Calculated properties

Compound	Space group	Case	Functional	Result
cubic perovskite BaO3Ti	-	-	HSE06	highest zone-center phonon frequency of the computed cell 771.0 1/cm
triclinic AlCdNaSSe3Zn	P1, #1	-	r2SCAN	highest zone-center phonon frequency of the computed cell 422.9 1/cm; mixing energy relative to NaCd2AlSe3S and NaZn2AlSe3S in the Cm structure -4.477 meV atom⁻¹
SrCaTi2SnO8	Cm	-	HSE06	highest zone-center phonon frequency of the computed cell 695.2 1/cm
cubic In8NiPd3	Pm-3m, #221	-	HSE06	highest zone-center phonon frequency of the computed cell 176.5 1/cm; mixing energy relative to PdIn2 and NiIn2 in the Fm-3m structure 2.389 meV atom⁻¹
orthorhombic AlO	Immm, #71	-	r2SCAN+D3(BJ)-ATM	highest zone-center phonon frequency of the computed cell 734.1 1/cm
triclinic ordered Al0.5Ga1.5S3	P1, #1	-	r2SCAN	highest zone-center phonon frequency of the computed cell 496.0 1/cm; mixing energy relative to Ga2S3 and Al2S3 in the Cc structure 1.869 meV atom⁻¹
trigonal BaHMgSb	P3m1, #156	-	r2SCAN	highest zone-center phonon frequency of the computed cell 1052 1/cm
Ag3Co3Se5S	Cm	-	r2SCAN	highest zone-center phonon frequency of the computed cell 350.9 1/cm
rhombohedral CdTe	R3m, #160	-	r2SCAN	highest zone-center phonon frequency of the computed cell 150.1 1/cm
CsKAgAs	Ama2	-	r2SCAN	highest zone-center phonon frequency of the computed cell 216.6 1/cm; mixing energy relative to Cs2AgAs and K2AgAs in the Cmcm structure 25.65 meV atom⁻¹
monoclinic O2Si	C2/m, #12	-	PBEsol	highest zone-center phonon frequency of the computed cell 959.5 1/cm
rock-salt AlP	Fm-3m, #225	-	r2SCAN	highest zone-center phonon frequency of the computed cell 308.2 1/cm
monoclinic ZnZr2	C2/m, #12	-	PET-OMat-S (machine-learned potential)	highest zone-center phonon frequency of the computed cell 198.2 1/cm
monoclinic I4K2Pb	C2/m, #12	-	r2SCAN	highest zone-center phonon frequency of the computed cell 116.1 1/cm
orthorhombic ordered NaBr0.25Cl0.75	Amm2, #38	-	HSE06	highest zone-center phonon frequency of the computed cell 208.0 1/cm
orthorhombic Mg2NiO3	Immm, #71	-1.5% uniaxial strain along [100]	rigid-ion Morse (force field)	highest zone-center phonon frequency of the computed cell 710.0 1/cm; E(ε) − E(0) 1.823 meV atom⁻¹; uniaxial tensile stress (negative in compression) -4.179 GPa
rhombohedral Al2BiLiO6	R3, #146	-	r2SCAN	highest zone-center phonon frequency of the computed cell 713.6 1/cm
orthorhombic ordered HgSe0.5S0.5	Cmmm, #65	-	PBEsol	highest zone-center phonon frequency of the computed cell 269.6 1/cm; mixing energy relative to HgS and HgSe in the P42/mnm structure 2.253 meV atom⁻¹
monoclinic Ba2BrClO2Zn	Cm, #8	-	r2SCAN	highest zone-center phonon frequency of the computed cell 701.6 1/cm; mixing energy relative to Ba2ZnO2Cl2 and Ba2ZnO2Br2 in the C2/m structure 4.036 meV atom⁻¹
tetragonal ordered CdSe0.5Te0.5	P-4m2, #115	-	r2SCAN	highest zone-center phonon frequency of the computed cell 171.4 1/cm
MgGeSbAsO8	Cm	-	r2SCAN	highest zone-center phonon frequency of the computed cell 926.4 1/cm; mixing energy relative to MgGeSb2O8 and MgGeAs2O8 in the C2/m structure 17.80 meV atom⁻¹
cubic ordered Al0.75Ga0.25N	P-43m, #215	-	r2SCAN	highest zone-center phonon frequency of the computed cell 725.8 1/cm; mixing energy relative to AlN and GaN in the F-43m structure 0.169 meV atom⁻¹
tetragonal O8Sb2ScY	I-4m2, #119	-	HSE06	highest zone-center phonon frequency of the computed cell 866.1 1/cm
CrPt2Pd	P4/mmm	-	SevenNet-l3i5 (machine-learned potential)	highest zone-center phonon frequency of the computed cell 235.1 1/cm